Simulation summary

With r²SCAN, we obtain for AcCuTeO6 (space group P312) a net magnetic moment of 0.22 μB/atom.
With HSE06, we obtain for the Ti-Nb-Mo-Cu compound TiNbMoCu (space group #216) a lowest optical phonon at the zone centre (negative if imaginary) of 176.9 cm⁻¹.
With r²SCAN, we obtain for As4 Cd2 Ge1 Si1 (space group #82) (pressurized to 3 GPa) a volume of 23.6 Å³/atom.
With HSE06, we obtain for the cesium palladium selenide Cs2PdSe2 (space group #71) a calculated band gap of 1.90 eV.
With HSE06, we obtain for GaAl5N5Sb (space group P3m1) a density of states within about 0.4 eV of the Fermi level of 0.070 states/eV per atom.
With SG4, we obtain for the Cu-Au-In compound Cu2AuIn2 (space group #156) a density of states within about 0.2 eV of the Fermi level of 0.258 states/eV per atom.
Calculations on Pb4MgSe5 (space group R-3m) with r²SCAN yield a calculated band gap of 0.59 eV.
Calculations on the Ti-Zr-Al compound TiZr2Al (space group #139) with PBEsol yield a volume of 19.1 Å³/atom.
Calculations on Ga3AlAsSb3 (space group Pmm2) (+2.4% biaxial strain in the (100) plane, other dimensions held) with HSE06 yield a calculated band gap of 0.52 eV.
Calculations on Ca4LaB3O10 (space group Cm) (at 2.5 GPa) with r²SCAN (remark: without LO-TO splitting) yield a highest zone-center phonon frequency of 1355 cm-1.
With MS1, we obtain for thortveitite-type Sc2Ge2O7 (space group #12) (under biaxial strain of +1.5% in the (100) plane) an energy relative to the unstrained cell of 3.531 meV/atom and a mean in-plane stress, positive in tension of 3.539 GPa.
With PET-OMAD-S (machine-learned potential), we obtain for the gallium aluminum phosphide GaAl2P3 (space group #20) a formation energy of -0.51 eV/atom.